We ran ωB97X-D3(BJ) on the transition state of the gas-phase silylation Nb((CH3)3CN)(N(CH3)2)3 + SiH4 → Nb((CH3)3CN)(N(CH3)2)2(SiH3) + HN(CH3)2 (singlet path) and found that its breaking Nb–N bond length is 2.14 Å, its Mayer bond order (MBO) of the Nb–N bond being broken is 0.54, its breaking H–Si bond length is 2.00 Å, its Mayer bond order (MBO) of the H–Si bond being broken is 0.64, its incipient Nb–Si bond distance is 4.05 Å and its BO_Mayer(Nb–Si) of the forming bond is 0.13.
We ran transition-state theory on rev-vdW-DF2//r2SCAN+rVV10 on the reaction [C2H5O]* + Mo(CO)6 → [C2H5O]Mo(CO)5* + CO at a full inhibitor layer of ethanol (bound by EtOH + OH* → C2H5O* + H2O; 5.4 per nm²), less one molecule per cell, on amorphous Al2O3 with 7.2 OH per nm² (1.11 nm² cell, gas at 10 Pa) (remark: not checked against measurements; one patch of a glass that a learned potential made; the slab has a lower form; with estimated vibrations) and found that its log10(r_net / s⁻¹) per site at 150 °C, competing reactions neglected is -16.6, its log10(r_net / s⁻¹) per site at 250 °C, competing reactions neglected is -13.5 and its log10(r_net / s⁻¹) per site at 350 °C, competing reactions neglected is -11.4.
When a substitutional Cu atom (CuSi) in elemental silicon (Si) (charge +1, spin 1, about C3v symmetry, nucleus: Si with 4 Si at 2.35 to 2.38 Å, 5.87 Å from the atom with the most spin, mean of 3 alike) is calculated with r2SCAN on HSE06 geometries (remark: the ground state is unsure), the net spin within the atom's Voronoi cell is 0.023 electrons.
We ran BEEF-vdW on rescaled rev-vdW-DF2 geometries on substitutional Sb at a site 3.7 Å below the Rh(100) surface (remark: the same calculation in rev-vdW-DF2 missed its lab check on pure metals) and found that its reaction energy of Sb-for-Rh substitution by SbH3 gas, with 3/2 H2(g) and solid Rh as by-products is -1.76 eV.
When a C atom (in C6H16HfN2; bonded to 2 H, N and C; one of 2 alike) of the adsorbed product of the step N-H* + N-Hf(NEtMe)3* → (N)2Hf(NEtMe)2* + HNEtMe (earlier: Hf(NEtMe)4 binds at N-H and loses NEtMe as HNEtMe) on β-Si3N4(0001) surface with 6.0 NH2 and 6.0 NH groups per nm² (adsorption density 0.67 nm⁻²) is calculated with r2SCAN on r2SCAN+rVV10 geometries (remark: the product may have lower forms), the ground-state Bader charge of C is 0.41 e, the C Bader charge (core-hole state, incl. hole charge) is -0.74 e, the Bader electrons gained by the adsorbate upon core-hole creation (overestimates the charge transfer) is 0.13 and the range (max − min) of C 1s shifts over like atoms in the initial-state approximation is 0.25 eV.
When Al migration by the vacancy mechanism in V2N (P-31m) (on V's site, paired with a vacancy of V) is calculated with r2SCAN (remark: not checked against measurements; activation energies built on it missed their lab check), the activation energy for migration within the (001) plane is 2.62 eV, the upper bound on the migration barrier for three-dimensional diffusion is 2.74 eV and the E_saddle,max (solute hops) − E_min (solute–vacancy pair) is 1.33 eV.
When gaseous CrI (name: chromium monoiodide) is calculated with PBE0-D3(BJ)//ωB97X-D3(BJ) (remark: not checked against measurements; includes a large, rough spin-orbit shift), the ionization energy without geometry relaxation is 7.92 eV and the adiabatic ionisation energy is 7.93 eV.
When one Kr atom in bridged organosilica glass (SiCOH) with 25% CH2 and 75% O bridges (simulated as Si32C16O48H32) (lowest-energy interstitial site of one cell, centre 3.05 Å from the nearest pristine host atom, shortest contact with the host Kr···H 3.11 Å, static configuration) is calculated with r2SCAN+rVV10 (remark: the glass is a bond-switching model), the guest harm. vib. freq. (highest, glass fixed) is 40 cm^-1, the harmonic vibrational frequency of the guest's 2nd highest mode with the glass atoms frozen is 20 cm^-1 and the ω_harm of the guest (3rd highest mode, fixed host) is 10 cm^-1.